Calculated properties

crystal  system  theory  stockholder (Hirshfeld) charge on Y [e]  least positive Hirshfeld charge on one cyclopentadienyl ligand [e]  most positive Hirshfeld charge on one cyclopentadienyl ligand [e]  Hirshfeld charge q(SH) [e]  Hirshfeld spin population on the Y atom  lowest Hirshfeld spin population on one cyclopentadienyl ligand
gaseous YCp2(SH)⁺  doublet, cation of: bis(cyclopentadienyl)(sulfanyl)yttrium  ωB97X-D3(BJ)  0.66  0.04  0.19  0.11  0.01  0.02